Calculated properties

P63mc CdS(10-10) on P4/nmm LaSF(001) / r2SCAN+rVV10 with HSE06 band edges / valence band offset Ev(CdS) − Ev(LaSF): 0.670 eV / conduction band offset Ec(CdS) − Ec(LaSF): 0.508 eV